First-principles data

trigonal Ti-W compound Ti4W5 in P-3m1, #164, under biaxial strain of -1% in the (10-10) plane
functional: DFT-r2SCAN
volume: 16 Å³/atom

trigonal strontium scandium iron oxide Sr2ScFe3O9 in P-3m1, #164
functional: DFT-HSE06
largest spin moment on one atom: 3.930 μB

C16H11ClO in P1, -1% biaxial strain in the (001) plane
functional: HSE06+D3(BJ)
remark: doubtful
electron effective mass: 5.58 m_e

hexagonal Ti4AlC2O in P-6m2, #187
functional: DFT-PBEsol
bulk modulus: 182 GPa

tetragonal MgPb4SSe4 in I4/m, #87
functional: HLE17
electron effective mass: 0.27 m_e

orthorhombic Co-Ni compound CoNi5 in Cmmm, #65
functional: DFT-PBEsol
density: 9.404 g/cm³
mean distance to the nearest neighbour: 2.437 Å
lattice constant a: 3.459 Å
lattice constant b: 10.39 Å
lattice constant c: 3.465 Å
mean distance from the Ni site to its 12 nearest neighbours: 2.449 Å

tetragonal Mo-Ir compound MoIr8 in I4/mmm, #139
functional: SevenNet-0 (machine-learned potential)
volume: 15 Å³/atom

hexagonal sodium lead antimonide NaPbSb in P6_3mc, #186
functional: mTASK
calculated band gap: 0.8 eV

cubic potassium calcium tantalum oxide KCaTa2O6 in Fm-3m, #225, in the unit cell of KBaTa2O6
functional: DFT-HSE06
density of states within about 0.2 eV of the Fermi level: 0.141 states/eV per atom

monoclinic gold bismuth oxide AuBiO2 in C2/m, #12
functional: DFT-r2SCAN
electron effective mass: 0.29 m_e

trigonal lanthanum tin bromide La2SnBr2 in P-3m1, #164
functional: HSE06+D3(BJ)
electron effective mass: 0.26 m_e

rhombohedral Ca-Rh-Pt compound Ca2RhPt3 in R-3m, #166
functional: MACE-MPA-0 (machine-learned potential)
remark: without LO-TO splitting
highest zone-center phonon: 218 cm-1

InMnGaCl6 in P312, spins alternating (10-11) planes
functional: DFT-HSE06
magnetic moment: 0.0 μB/atom

Ga2TeSe4 in C2/m
functional: SCAN
electron effective mass: 0.39 m_e

tetragonal U-Ir-Ga compound U2Ir2Ga in P4/mbm, #127
functional: DFT-PBEsol
magnetic moment: 0.1 μB/atom

tetragonal Fe-Co-Al-In compound Fe2Co4AlIn in P4/nmm, #129
functional: MS-PBEl
magnetic moment: 1.3 μB/atom

orthorhombic palladium platinum germanide PdPt5Ge3 in Amm2, #38
functional: SCAN+rVV10
remark: doubtful: it includes the strain energy of another functional's geometry
formation energy: -0.5 eV/atom

cubic lanthanum copper silicide La3Cu4Si4 in I-43m, #217
functional: DFT-PBEsol
density of states within about 0.4 eV of the Fermi level: 0.530 states/eV per atom

Nb2IrCo in R-3m
functional: DFT-PBEsol
magnetic moment: 0.0 μB/atom

monoclinic Zn3Bi2S2Cl8 in C2/m, #12
functional: r2SCAN+D4
volume: 24 Å³/atom

trigonal V-Fe compound V2Fe in P-3m1, #164
functional: SevenNet-l3i5 (machine-learned potential)
lowest optical phonon at the zone centre (negative if imaginary): 126.7 cm⁻¹

orthorhombic Mn-Fe-Ni compound MnFe3Ni8 in Fmmm, #69, shear strain of +3% between the [001] and [010] directions
functional: DFT-PBEsol
mean distance to the nearest neighbour: 2.432 Å
shortest distance from Mn to its first shell of neighbours: 2.459 Å
longest distance from Mn to its first shell of neighbours: 2.564 Å

cubic Mg4SiGeO8 in F-43m, #216, under biaxial strain of +1.5% in the (001) plane
functional: DFT-HSE06
calculated band gap: 5.8 eV

Tl2NbBr4I2 in I4/mmm
functional: DFT-r2SCAN
formation energy: -1.0 eV/atom

trigonal Ga4N2PAs in P3m1, #156, P3m1 ordering, 20% unlike pairs
functional: GAM
remark: doubtful: it includes the strain energy of another functional's geometry
energy relative to the P3m1 order with 40% unlike pairs: -17.47 meV/atom

triclinic C3H7PO2 in P-1, #2, at a pressure of 2 GPa
functional: HSE06+D3
lattice constant a: 5.464 Å
lattice constant b: 6.319 Å
lattice constant c: 7.456 Å
density: 1.500 g/cm³
mean distance to the nearest neighbour: 1.200 Å
shortest distance from H to its first shell of neighbours: 1.087 Å

B1 yttrium nitride, +1% uniaxial deformation along [001]
functional: DFT (LDA)
energy relative to the unstrained cell: 1.444 meV/atom
uniaxial stress, positive in tension: 3.241 GPa

PbCd3S4 in Pm, +0.75% biaxial strain in the (001) plane
functional: DFT-r2SCAN
volume: 27 Å³/atom

tetragonal V-Ru compound V3Ru2 in P4/mmm, #123, under biaxial strain of -2% in the (110) plane
functional: DFT-r2SCAN
volume: 13 Å³/atom

tetragonal V-Mo-Al compound V2MoAl in P4_2/mmc, #131
functional: DFT-r2SCAN
volume: 14 Å³/atom

CsHg2AlTe4 in I222
functional: DFT-r2SCAN
elastic Debye temperature: 111.6 K

HfZr2Pd4As4 in Pm
functional: PET-MAD-S 1.6 (machine-learned potential)
formation energy: -0.9 eV/atom